* Sn2HfSe6 (space group P-3m1), point defect V_{Se}^0 (site 3 of 3), 36-atom cell, from the pure elements: HSE06+D3(BJ) (remark: doubtful: it includes the strain energy of another functional's geometry) defect formation enthalpy ΔH_f 1.8 eV
* CrTa7 (space group R-3m), point defect V_{Ta}^0 (site 1 of 3), 32-atom cell, Cr-rich: r2SCAN+rVV10 defect formation enthalpy ΔH_f 3.7 eV
* Y6AlTe2 (space group P-62m), neutral Te interstitial, 27-atom cell, from the pure elements: r²SCAN defect formation enthalpy ΔH_f -0.4 eV
* YLaO3 (space group P-6m2), point defect V_{Y}^0, 30-atom cell, from the pure elements: vdW-DF2 (remark: doubtful: it includes the strain energy of another functional's geometry) defect formation enthalpy ΔH_f 11.6 eV
* SnGe4Si7 (space group P3m1), point defect V_{Si}^0 (site 2 of 7), 36-atom cell, from the pure elements: PET-OMat-S (machine-learned potential) defect formation enthalpy ΔH_f 0.5 eV
* CdMgS2 (space group P-4m2), point defect V_{S}^0, 32-atom cell, from the pure elements: r2SCAN+rVV10 (remark: doubtful: it includes the strain energy of another functional's geometry) defect formation enthalpy ΔH_f 3.7 eV
* ZrSnPt3Se10 (space group P3m1), neutral Pt vacancy (site 2 of 3), 45-atom cell, from the pure elements: rVV10 defect formation enthalpy ΔH_f 3.3 eV
* Ag3Sr5 (space group Fmmm), point defect V_{Sr}^0 (4-fold site), 32-atom cell, Sr-rich: r²SCAN defect formation enthalpy ΔH_f 0.7 eV
* Mg6YTi (space group P4/mmm), neutral Ti-on-Y antisite, 32-atom cell, from the pure elements: r²SCAN defect formation enthalpy ΔH_f 0.9 eV
* Zr3HfSTe7 (space group P3m1), point defect Zr_{Te}^0 (site 4 of 7), 48-atom cell, from the pure elements: optB88-vdW (remark: doubtful: it includes the strain energy of another functional's geometry) defect formation enthalpy ΔH_f 3.0 eV
* CsB3H8 (space group Cmcm), neutral B vacancy (5-fold site), 72-atom cell, from the pure elements: LDA (remark: doubtful: it includes the strain energy of another functional's geometry) defect formation enthalpy ΔH_f 2.6 eV
* Al3Zn3Zr2 (space group Pmmm), point defect Zr_{Zn}^0 (next to 4 Al, 4 Zn and 4 Zr), 32-atom cell, from the pure elements: PET-OMAD-S (machine-learned potential) defect formation enthalpy ΔH_f 1.2 eV